1. amorphous InGaZnO4 (cooled at 270 K/ps), O atom (bonded to 2 In, 1 Ga and 1 Zn at 2.04 to 2.16 Å), defect-free, quenched sample 1: r²SCAN with semicore states (remark: such values missed their lab check; a learned potential made the glass) ¹⁷O quadrupole coupling C_Q (eQV_zz/h) -1.82 MHz